Simulation summary

Within LDA, Fe4IrPdSi2 (iron iridium palladium silicide) (P-4m2, No. 115) (remark: doubtful: it relaxed to a cell whose proportions differ from the given one's by over 8%) is found to have a formation energy of -0.29 eV per atom. Within PET-MAD-S 1.6 (machine-learned potential), Sr3Mg2Ag2As4 (strontium magnesium silver arsenide) (P-3m1, No. 164) is found to have a bulk modulus of 51 GPa. Within PBEsol, Li2HPS4 (P1, No. 1) is found to have a formation energy of -0.68 eV per atom. Within PET-OMat-S (machine-learned potential), the Mo-Co compound Mo2Co (I4/mcm, No. 140) is found to have a volume of 14.0 Å³ per atom.